Calculated properties

Q: What does r²SCAN give for In<sub>Al</sub> (next to 6 Al, 6 Ni and 2 Pt) in PtNi<sub>2</sub>Al<sub>3</sub> (Pmmm, no. 47) (1 out of 12)?
A: The length of lattice vector a is 2.969 Å, the b-axis length is 5.883 Å, the c is 8.899 Å, the mean dopant-site bond length (CN = 14) is 2.788 Å and the change in cell volume per atom is 2.348 %.

Task: estimate the GGA-PBEsol result for N<sub>C</sub> (site 1 of 3) in CrZrTaC<sub>3</sub> (Imm2, no. 44) (1 out of 15).
Answer: length of lattice vector a 3.141 Å, b-axis length 4.449 Å, c 9.288 Å, mean dopant-site bond length (CN = 6) 2.243 Å and change in cell volume per atom 0.017 %

Task: estimate the HSE result for Ga<sub>Si</sub> in orthorhombic Bi<sub>2</sub>SiO<sub>5</sub> (Cmc2<sub>1</sub>, no. 36) (1 out of 4).
Answer: length of lattice vector a 15.38 Å, b-axis length 5.538 Å, c 5.466 Å, mean dopant-site bond length (CN = 4) 1.834 Å and change in cell volume per atom 3.291 %

Task: estimate the r²SCAN result for Pt<sub>Rh</sub> in Rh<sub>3</sub>Co (P6<sub>3</sub>/mmc, no. 194) (1 out of 18).
Answer: length of lattice vector a 5.344 Å, c 4.301 Å, mean dopant-site bond length (CN = 12) 2.675 Å and change in cell volume per atom 0.476 %

Task: estimate the r²SCAN result for Sc<sub>3</sub>CoIn<sub>3</sub>Ge<sub>2</sub> (P31m, no. 157).
Answer: length of lattice vector a 7.037 Å and c 4.029 Å

Q: What does HSE give for PdTl<sub>2</sub>Cl<sub>6</sub> (Fm-3m, no. 225)?
A: The length of lattice vector a is 9.985 Å, the theoretical density is 4.857 g/cm^3, the average nearest-neighbor distance is 2.584 Å and the minimum distance between any two atoms is 2.312 Å.

Q: What does r²SCAN+rVV10 give for I<sub>Te</sub> (site 2 of 7) in Ge<sub>2</sub>Sb<sub>4</sub>SeTe<sub>7</sub> (Pm, no. 6) (1 out of 14)?
A: The length of lattice vector a is 7.300 Å, the b-axis length is 4.259 Å, the c is 14.17 Å, the mean dopant-site bond length (CN = 3) is 3.179 Å and the change in cell volume per atom is 1.226 %.

Task: estimate the r²SCAN result for Ag<sub>Ca</sub> (4-fold site) in Ca<sub>2</sub>LaTaO<sub>6</sub> (Pc, no. 7) (1 out of 8).
Answer: length of lattice vector a 5.669 Å, b-axis length 5.936 Å, c 9.865 Å, mean dopant-site bond length (CN = 4) 2.261 Å and change in cell volume per atom 0.453 %

Q: What does r²SCAN give for ZrCuGe (Pnma, no. 62)?
A: The length of lattice vector a is 6.561 Å, the b-axis length is 3.995 Å and the c is 7.377 Å.

Task: estimate the r²SCAN+D3(BJ) result for La<sub>Ta</sub> (site 2 of 3) in 4Ha-TaSe<sub>2</sub> (1 out of 16).
Answer: length of lattice vector a 3.497 Å, c 25.67 Å, mean dopant-site bond length (CN = 6) 2.817 Å and change in cell volume per atom 2.760 %

Task: estimate the r²SCAN result for Pt<sub>Au</sub> in Pd<sub>3</sub>Au<sub>2</sub>In<sub>3</sub> (P6<sub>3</sub>/mcm, no. 193) (1 out of 8).
Answer: length of lattice vector a 7.956 Å, c 5.479 Å, mean dopant-site bond length (CN = 8) 2.871 Å and change in cell volume per atom -0.390 %

Task: estimate the r²SCAN result for La substituting for Sc (site 1 of 5) in Sc12TiAl3 (P4/mmm) (1 in 24).
Answer: length of lattice vector a 4.430 Å, c 18.10 Å, mean dopant-site bond length (CN = 12) 3.203 Å and change in cell volume per atom 1.035 %

Q: What does r²SCAN give for germanium on the aluminum site in Ag₂ZnAlTe₄ (I4̄) (1 in 4)?
A: The length of lattice vector a is 6.319 Å, the c is 12.14 Å, the mean dopant-site bond length (CN = 4) is 2.637 Å and the change in cell volume per atom is 0.141 %.

Task: estimate the r²SCAN result for Ru<sub>Ge</sub> in Fe<sub>2</sub>CoGe (F-43m, no. 216) (1 out of 8).
Answer: length of lattice vector a 5.713 Å, mean dopant-site bond length (CN = 8) 2.482 Å and change in cell volume per atom 1.253 %

Task: estimate the GGA-PBEsol result for Co<sub>3</sub>Ag<sub>3</sub>Cu (R3m, no. 160).
Answer: length of lattice vector a 2.667 Å and c 45.65 Å

Task: estimate the HSE result for Sr<sub>3</sub>Ga<sub>2</sub>As<sub>4</sub> (C2/c, no. 15).
Answer: length of lattice vector a 13.57 Å, b-axis length 10.52 Å, c 6.828 Å, theoretical density 4.783 g/cm^3, average nearest-neighbor distance 2.685 Å and β (conventional cell) 90.21 deg
When it is measured, the density is 4.847 g/cm³ (single crystal, 200 K, calculated from X-ray cell).

Q: What does HSE give for vanadium incorporated on the zirconium sublattice in SrLa<sub>2</sub>ZrO<sub>6</sub> (R3, no. 146) (1 out of 4)?
A: The length of lattice vector a is 5.975 Å, the c is 15.16 Å, the mean dopant-site bond length (CN = 6) is 1.982 Å and the change in cell volume per atom is -2.219 %.

Task: estimate the r²SCAN+rVV10 result for GeBi<sub>4</sub>Se<sub>7</sub> (P-3m1, no. 164).
Answer: length of lattice vector a 4.117 Å and c 22.83 Å

Task: estimate the HSE result for Zr<sub>Ca</sub> in CaAl<sub>2</sub>O<sub>4</sub> (P2<sub>1</sub>/m, no. 11) (1 out of 4).
Answer: length of lattice vector a 5.545 Å, b-axis length 3.747 Å, c 7.078 Å, mean dopant-site bond length (CN = 7) 2.406 Å and change in cell volume per atom -0.414 %

Q: What does r²SCAN give for O substituting for S (3-fold site) in V4AlS8 (F-43m) (3.12% O) (remark: doubtful: the cells may be in different spin or electronic states, so their differences needn't come from the stated change)?
A: The length of lattice vector a is 9.803 Å, the mean dopant-site bond length (CN = 3) is 1.948 Å and the change in cell volume per atom is 5.378 %.

Q: What does r²SCAN give for Sb<sub>In</sub> in rock-salt InAs (Fm-3m, no. 225) (1 out of 27)?
A: The length of lattice vector a is 5.689 Å, the mean dopant-site bond length (CN = 6) is 2.839 Å and the change in cell volume per atom is 0.213 %.

Task: estimate the r²SCAN result for Sb substituting for B in wurtzite BP (P63mc) (1 in 36).
Answer: length of lattice vector a 3.225 Å, c 5.319 Å, mean dopant-site bond length (CN = 4) 2.387 Å and change in cell volume per atom 2.568 %

Q: What does GGA-PBEsol give for VTl<sub>2</sub>F<sub>4</sub> (I4/mmm, no. 139)?
A: The length of lattice vector a is 4.044 Å, the c is 14.31 Å, the theoretical density is 7.598 g/cm^3, the average nearest-neighbor distance is 2.258 Å and the average nearest-neighbor distance around V (CN = 6) is 2.021 Å.

Task: estimate the r²SCAN+rVV10 result for MoVPt<sub>2</sub>Se<sub>8</sub> (P2, no. 3) (remark: doubtful).
Answer: length of lattice vector a 5.984 Å, b-axis length 6.948 Å, c 6.231 Å, theoretical density 7.491 g/cm^3, average nearest-neighbor distance 2.466 Å and β (conventional cell) 90.16 deg

Task: estimate the r²SCAN result for Co substituting for Ga (4-fold site) in Ga4VO8 (C2/m) (1 in 8).
Answer: length of lattice vector a 12.25 Å, b-axis length 3.031 Å, c 9.441 Å, mean dopant-site bond length (CN = 4) 1.897 Å and change in cell volume per atom 0.196 %

Task: estimate the r²SCAN result for Hg<sub>Ag</sub> in AgGa<sub>3</sub>As<sub>2</sub>Se<sub>2</sub> (P-4m2, no. 115) (1 out of 4).
Answer: length of lattice vector a 4.032 Å, c 11.94 Å, mean dopant-site bond length (CN = 4) 2.706 Å and change in cell volume per atom 1.766 %

Task: estimate the r²SCAN result for S<sub>P</sub> (site 2 of 2) in Ga<sub>6</sub>P<sub>5</sub>As (P31m, no. 157) (1 out of 15).
Answer: length of lattice vector a 6.735 Å, c 6.332 Å, mean dopant-site bond length (CN = 4) 2.441 Å and change in cell volume per atom 0.405 %

Task: estimate the r²SCAN result for Pd substituting for Cu in Ti3Ru2Cu (P4/mmm) (1 in 4).
Answer: length of lattice vector a 3.070 Å, c 9.220 Å, mean dopant-site bond length (CN = 8) 2.702 Å and change in cell volume per atom 0.806 %

Q: What does r²SCAN give for V substituting for Si in NiSi2 (Fm-3m) (6.25% V)?
A: The length of lattice vector a is 5.391 Å, the mean dopant-site bond length (CN = 4) is 2.361 Å and the change in cell volume per atom is 0.379 %.

Task: estimate the r²SCAN+D3(BJ) result for Pb<sub>Bi</sub> (site 1 of 2) in Bi<sub>2</sub>InSb<sub>3</sub>Te<sub>9</sub> (P3m1, no. 156) (1 out of 6).
Answer: length of lattice vector a 4.308 Å, c 30.86 Å, mean dopant-site bond length (CN = 6) 3.206 Å and change in cell volume per atom -0.651 %

Q: What does r²SCAN give for Pb<sub>Al</sub> (next to 6 Al and 6 Mn) in MnAl<sub>2</sub> (Cmcm, no. 63) (1 out of 24) (remark: not the ground state)?
A: The length of lattice vector a is 3.745 Å, the b-axis length is 12.20 Å, the c is 3.766 Å, the mean dopant-site bond length (CN = 12) is 2.814 Å and the change in cell volume per atom is 2.878 %.

Task: estimate the r²SCAN result for Al2PAs (P-4m2).
Answer: length of lattice vector a 3.942 Å and c 11.14 Å